With r2SCAN+rVV10, we obtain for a wurtzite ZnO(0001) film sandwiched between Zr-terminated ZrN(111) electrodes under short-circuit conditions (8-cation-layer monodomain film, rock-salt ZrN electrodes strained to match it) (remark: not checked against measurements) a min. principal electrode strain for lattice matching to the film (tensile > 0) of -0.3 % and a first principal strain ε1 of the electrode lattice-matched to the film (tension positive) of -0.3 %.